Calculated properties

Formula  Functional  Lattice constant a [Å]  c-axis lattice parameter [Å]  Mass density [g cm⁻³]  avg. NN distance rNN [Å]  Minimum distance from Cd to its nearest neighbors [Å]  Maximum distance from Cd to its first-shell neighbors [Å]  measured
cinnabar-type CdTe  PBEsol  4.513  10.22  6.632  2.825  2.825  2.830  CdTe (F-43m): density 5.86 g/cm³ (300 K)